First-principles data

PBE0-D3(BJ)//ωB97X-D3(BJ) predicts that gaseous Ru(O)H2 (name: dihydridooxoruthenium) (remark: the singlet is spin-contaminated, so the true gap is probably about twice this) has a S–T gap E$_{singlet}$ − E$_{triplet}$ (without ZPVE) of 0.28 eV. PBE0-D3(BJ)//ωB97X-D3(BJ) gives gaseous ZrCpBr (name: bromo(cyclopentadienyl)zirconium) (remark: the singlet is spin-contaminated, so the true gap is probably about twice this) a S–T gap E$_{singlet}$ − E$_{triplet}$ (without ZPVE) of 0.15 eV. PBE0-D3(BJ)//ωB97X-D3(BJ) gives gaseous TiFCl (name: chlorofluorotitanium) (remark: the singlet is spin-contaminated, so the true gap is probably about twice this) a S–T gap E$_{singlet}$ − E$_{triplet}$ (without ZPVE) of 0.41 eV. PBE0-D3(BJ)//ωB97X-D3(BJ) gives gaseous TiClBr (name: bromochlorotitanium) (remark: the singlet is spin-contaminated, so the true gap is probably about twice this) a S–T gap E$_{singlet}$ − E$_{triplet}$ (without ZPVE) of 0.42 eV. r2SCAN-D4//ωB97X-D3(BJ) predicts that gaseous MoCl(CO)2⁺ (triplet, cation of: dicarbonylchloromolybdenum) (remark: the singlet is spin-contaminated, so the true gap is probably about twice this; a ground state's spin is unsure) has a S–T gap E$_{singlet}$ − E$_{triplet}$ (without ZPVE) of 0.26 eV. r2SCAN-D4//ωB97X-D3(BJ) predicts that gaseous MoOCl(OEt) (name: chloro(ethoxo)oxomolybdenum) (remark: the singlet is spin-contaminated, so the true gap may differ much) has a S–T gap E$_{singlet}$ − E$_{triplet}$ (without ZPVE) of 0.14 eV. ωB97M-V//ωB97X-D3(BJ) predicts that gaseous Rh(CO)(N2)⁺ (triplet, cation of: carbonyl(dinitrogen)rhodium) (remark: the singlet is spin-contaminated, so the true gap may differ much) has a S–T gap E$_{singlet}$ − E$_{triplet}$ (without ZPVE) of 0.17 eV. B2GP-PLYP-D3(BJ)//ωB97X-D3(BJ) gives gaseous PdI⁺ (triplet, cation of: palladium monoiodide) (remark: the singlet is spin-contaminated, so the true gap is probably about twice this; a ground state's spin is unsure) a S–T gap E$_{singlet}$ − E$_{triplet}$ (without ZPVE) of 0.08 eV. B2GP-PLYP-D3(BJ)//ωB97X-D3(BJ) predicts that gaseous MoOS (name: oxosulfidomolybdenum) (remark: the singlet is spin-contaminated, so the true gap is probably about twice this) has a S–T gap E$_{singlet}$ − E$_{triplet}$ (without ZPVE) of 0.24 eV. PBE0-D3(BJ)//ωB97X-D3(BJ) gives gaseous TiCpMe2⁻ (triplet, anion of: (cyclopentadienyl)dimethyltitanium) (remark: the singlet is spin-contaminated, so the true gap is probably about twice this) a S–T gap E$_{singlet}$ − E$_{triplet}$ (without ZPVE) of 0.26 eV. r2SCAN-D4//ωB97X-D3(BJ) gives gaseous RhCp(NMe3) (name: (cyclopentadienyl)(trimethylamine)rhodium) a S–T gap E$_{singlet}$ − E$_{triplet}$ (without ZPVE) of 0.28 eV. B2GP-PLYP-D3(BJ)//ωB97X-D3(BJ) gives gaseous V(OH)4⁻ (triplet, anion of: tetrahydroxovanadium) (remark: the singlet is spin-contaminated, so the true gap is probably about twice this) a S–T gap E$_{singlet}$ − E$_{triplet}$ (without ZPVE) of 0.61 eV. r2SCAN-D4//ωB97X-D3(BJ) gives gaseous WF4Cl⁻ (triplet, anion of: chlorotetrafluorotungsten) (remark: the singlet is spin-contaminated, so the true gap is probably about twice this) a S–T gap E$_{singlet}$ − E$_{triplet}$ (without ZPVE) of 0.22 eV. PBE0-D3(BJ)//ωB97X-D3(BJ) gives gaseous SI⁺ (triplet, cation of: sulfur monoiodide) (remark: the singlet is spin-contaminated, so the true gap is probably about twice this) a S–T gap E$_{singlet}$ − E$_{triplet}$ (without ZPVE) of 0.25 eV. ωB97M-V//ωB97X-D3(BJ) predicts that gaseous MoOCl(OMe) (name: chloro(methoxo)oxomolybdenum) (remark: the singlet is spin-contaminated, so the true gap may differ much) has a S–T gap E$_{singlet}$ − E$_{triplet}$ (without ZPVE) of 0.19 eV. ωB97M-V//ωB97X-D3(BJ) gives gaseous TiF2(NMe2)⁻ (triplet, anion of: (dimethylamido)difluorotitanium) (remark: a ground state's spin is unsure) a S–T gap E$_{singlet}$ − E$_{triplet}$ (without ZPVE) of -0.01 eV.